a Si dangling bond (backed by three O) near the interface of SiO2 on Si0.75Ge0.25(001) strained to Si, 3.6 Å into the amorphous SiO2 from interface 2, total charge 0, reaction: Si• + HCl → Si-Cl + H by HSE06 (remark: one path at one site in one model; an end point may not be fully relaxed; not checked against measurements) -> reaction energy referenced to isolated reactants, with the products fully separated -0.37 eV
threefold-coordinated Ge atom with one dangling bond and three Ge neighbours, near the interface between SiO$_{2}$ and Ge(001), 0.7 Å into the Ge from interface 1, total charge 0, reaction: Ge• + HF → Ge-F + H by HISS (remark: one path at one site in one model; an end point may not be fully relaxed; not checked against measurements) -> reaction energy referenced to isolated reactants, with the products fully separated 1.31 eV
As dangling-bond centre with one As, one Ga and one In neighbour near the interface of Al$_{2}$O$_{3}$ and As-terminated In$_{0.5}$Ga$_{0.5}$As(001), 1.3 Å into the In0.5Ga0.5As from interface 1, the upper As-terminated (001) face of In0.5Ga0.5As against Al2O3, total charge 0, reaction: As-H + HCl → As-Cl + H2 by r²SCAN (remark: one path at one site in one model; not checked against measurements) -> reaction energy referenced to isolated reactants, with the products fully separated 0.01 eV
threefold-coordinated Ga atom with one dangling bond and three As neighbours, near the interface between HfO$_{2}$ and GaAs(110), 1.0 Å into the GaAs from interface 2, the lower (110) face of GaAs against HfO2, total charge 0, reaction: Ga• + H2 → Ga-H + H by HISS (remark: one path at one site in one model; not checked against measurements) -> reaction energy referenced to isolated reactants, with the products fully separated 1.37 eV
Ga dangling bond back-bonded to three N atoms near the interface of SiO$_{2}$ on the polar faces of Al$_{0.25}$Ga$_{0.75}$N, 0.6 Å into the Al0.25Ga0.75N from interface 1, the metal face, (0001), of Al0.25Ga0.75N against SiO2, total charge 0, reaction: Ga• + H2 → Ga-H + H by RPBE (remark: one path at one site in one model; not checked against measurements) -> reaction energy referenced to isolated reactants, with the products fully separated 1.53 eV
silicon dangling bond with two O back-bonds and one Si back-bond near the SiO$_{2}$/Si(110) interface, 1.4 Å into the amorphous SiO2 from interface 1, total charge 0, reaction: Si• + HF → Si-F + H by r²SCAN (remark: one path at one site in one model; not checked against measurements) -> reaction energy referenced to isolated reactants, with the products fully separated -0.69 eV
DB_In (back bonds to 2 P + 1 O) near the Al$_{2}$O$_{3}$/InP interface on the In-terminated (001) face of InP, 0.5 Å into the InP from interface 1, the upper cation-terminated (001) face of InP against Al2O3, total charge 0, reaction: In• + HCl → In-Cl + H by HSE06 (remark: one path at one site in one model; not checked against measurements) -> reaction energy referenced to isolated reactants, with the products fully separated 0.72 eV
Si₂Ge-back-bonded Ge dangling bond near the interface of SiO$_{2}$ with strain-free Si$_{0.5}$Ge$_{0.5}$(001), 0.5 Å into the Si0.5Ge0.5 from interface 2, total charge 0, reaction: Ge• + HCl → Ge-Cl + H by HSE06 (remark: one path at one site in one model; not checked against measurements) -> reaction energy referenced to isolated reactants, with the products fully separated 1.30 eV